Simulation summary

At the PW91 level, the (11-20) facet of AgInTe2 in No. 160 (4.6 Å slab) shows an ionization potential of 5.45 eV.

According to GGA-PBE, a sheet of GeBiSbTe4 in No. 160 (1 monolayer) (remark: doubtful) has an ionization potential of 5.23 eV.

At the MACE-MPA-0 (machine-learned potential) level, Ti3Mo3Co7 in No. 160 shows an isotropic shear modulus μ (Hill approximation) of 61.60 GPa, a VRH-averaged elastic modulus E of 165.7 GPa, a c11 of 279.9 GPa, a c12 of 150.5 GPa, a c13 of 123.9 GPa and a c33 of 255.8 GPa.

At the DFT-LDA level, the (001) facet of rock-salt EuO (5.1 Å slab) (remark: doubtful: it includes the strain energy of another functional's geometry) shows a γ_surf of 0.73 J/m^2.

At the PBE0 level, substitutional Se on the Sb site in Al4P2AsSb in No. 160 (1 in every 4 substituted) shows a calculated largest spacing between adjacent energy levels near the Fermi level of 1.253 eV and a calculated energy gap between occupied and unoccupied states of 0.000 eV.

According to PBE+D3, the (100) facet of beta-Ga2O3 in No. 12 (12.1 Å slab) (remark: doubtful: it includes the strain energy of another functional's geometry) has a γ_surf of 0.81 J/m^2.

According to GGA-PBE, TaWMo2Ge4Si4 in No. 44 has a mean atomic volume of 14.8 Å3/atom.

According to PET-OMAD-S (machine-learned potential), a neutral Ni vacancy defect (4-fold site) in Ni2P in No. 157 (27-atom host supercell, P-rich regime) has an energy of formation of 0.17 eV.